[r²SCAN] RbF4 in P1: elastic constant (C44) = 5.6 GPa, elastic constant (C55) = 9.8 GPa, elastic constant (C66) = 7.9 GPa, elastic constant (C14) = 0.0 GPa, elastic constant (C15) = -2.8 GPa, elastic constant (C16) = 1.4 GPa
[r²SCAN] Bi2 Hf1 O6 Sr1 in R3 (remark: elastically unstable): elastic constant (C11) = 109 GPa, elastic constant (C12) = 106 GPa, elastic constant (C13) = 30.1 GPa, elastic constant (C33) = 79.6 GPa, elastic constant (C44) = 20.5 GPa, elastic constant (C14) = 1.1 GPa
[r2SCAN+rVV10] Ag2 Sb1 Se1 Te2 in Cmc2₁: elastic constant (C44) = 10.2 GPa, elastic constant (C55) = 0.8 GPa, elastic constant (C66) = 5.5 GPa
[r²SCAN] actinium oxide in P3̄m1: elastic constant (C11) = 190 GPa, elastic constant (C12) = 113 GPa, elastic constant (C13) = 73.7 GPa, elastic constant (C33) = 118 GPa, elastic constant (C44) = 56.5 GPa, elastic constant (C14) = 25.0 GPa
[r²SCAN] Hf3 Ru4 V1 in P4/mmm: elastic constant (C11) = 394 GPa, elastic constant (C12) = 120 GPa, elastic constant (C13) = 127 GPa, elastic constant (C33) = 400 GPa, elastic constant (C44) = 87.5 GPa, elastic constant (C66) = 83.5 GPa
[r²SCAN] Hf4 Sc1 Se8 in R3̄m: elastic constant (C11) = 135 GPa, elastic constant (C12) = 30.5 GPa, elastic constant (C13) = 31.9 GPa, elastic constant (C33) = 84.4 GPa, elastic constant (C44) = 36.1 GPa, elastic constant (C14) = -10.1 GPa
[r2SCAN+rVV10] BaGeS2 in Pmc21: elastic constant (C11) = 65.5 GPa, elastic constant (C12) = 34.8 GPa, elastic constant (C13) = 28.4 GPa, elastic constant (C22) = 66.5 GPa, elastic constant (C23) = 29.9 GPa, elastic constant (C33) = 86.8 GPa
[r²SCAN] N1 O3 Sc3 in P2₁/m: elastic constant (C46) = 0.5 GPa
[r²SCAN] In2 La1 Y1 in Pmmm: elastic constant (C44) = 45.2 GPa, elastic constant (C55) = 37.7 GPa, elastic constant (C66) = 44.2 GPa
[r²SCAN] Mo1 Pt3 in Pmmn: elastic constant (C11) = 470 GPa, elastic constant (C12) = 182 GPa, elastic constant (C13) = 205 GPa, elastic constant (C22) = 506 GPa, elastic constant (C23) = 200 GPa, elastic constant (C33) = 460 GPa
[r2SCAN+rVV10] C₁₂H₁₀O₂ in P1̄: elastic constant (C11) = 27.3 GPa, elastic constant (C12) = 9.3 GPa, elastic constant (C13) = 7.1 GPa, elastic constant (C22) = 19.8 GPa, elastic constant (C23) = 9.3 GPa, elastic constant (C33) = 34.8 GPa
[r²SCAN] Ga1 Pt3 Si2 in P2₁/m: elastic constant (C44) = 63.7 GPa, elastic constant (C55) = 45.1 GPa, elastic constant (C66) = 86.5 GPa, elastic constant (C15) = 40.8 GPa, elastic constant (C25) = -3.6 GPa, elastic constant (C35) = -4.0 GPa
[r²SCAN] La3 Pd4 Si4 in Immm: elastic constant (C44) = 42.7 GPa, elastic constant (C55) = 42.3 GPa, elastic constant (C66) = 33.4 GPa
[r²SCAN] Sr4(BO3)2(O2) in P-1: elastic constant (C44) = 34.6 GPa, elastic constant (C55) = 25.4 GPa, elastic constant (C66) = 20.6 GPa, elastic constant (C14) = -2.0 GPa, elastic constant (C15) = -1.1 GPa, elastic constant (C16) = -4.8 GPa
[r²SCAN] Ba8Sr2Ag in C2/m: elastic constant (C44) = 7.3 GPa, elastic constant (C55) = 5.8 GPa, elastic constant (C66) = 5.7 GPa, elastic constant (C15) = -1.2 GPa, elastic constant (C25) = -2.1 GPa, elastic constant (C35) = 3.6 GPa
[r²SCAN] Cr1 P1 Zr1 in Pnma: elastic constant (C44) = 119 GPa, elastic constant (C55) = 107 GPa, elastic constant (C66) = 131 GPa
[r²SCAN] B2 Ba1 O6 Sc1 in R3̄: elastic constant (C15) = -7.7 GPa
[r²SCAN] Au2 Cr1 Pd5 in I4/mmm: elastic constant (C11) = 250 GPa, elastic constant (C12) = 103 GPa, elastic constant (C13) = 153 GPa, elastic constant (C33) = 206 GPa, elastic constant (C44) = 75.8 GPa, elastic constant (C66) = 35.5 GPa
[r²SCAN] Ti4NbIr in C2/m: elastic constant (C46) = -4.8 GPa
[r²SCAN] ZnP2O6 in Cc: elastic constant (C46) = -6.1 GPa
[r²SCAN] Cu6Zn3Ga in P21/m: elastic constant (C46) = 10.7 GPa
[r²SCAN] Al3 Ca1 La1 O7 in P2₁: elastic constant (C11) = 198 GPa, elastic constant (C12) = 70.2 GPa, elastic constant (C13) = 70.8 GPa, elastic constant (C22) = 209 GPa, elastic constant (C23) = 90.6 GPa, elastic constant (C33) = 204 GPa
[r²SCAN] Cu4 Ge4 Sr3 in Immm: elastic constant (C11) = 134 GPa, elastic constant (C12) = 35.7 GPa, elastic constant (C13) = 47.0 GPa, elastic constant (C22) = 100 GPa, elastic constant (C23) = 44.9 GPa, elastic constant (C33) = 126 GPa
[r²SCAN] Cu1 Mo2 O8 Zn1 in P1: elastic constant (C44) = 31.0 GPa, elastic constant (C55) = 24.8 GPa, elastic constant (C66) = 27.8 GPa, elastic constant (C14) = 8.2 GPa, elastic constant (C15) = 3.0 GPa, elastic constant (C16) = 9.4 GPa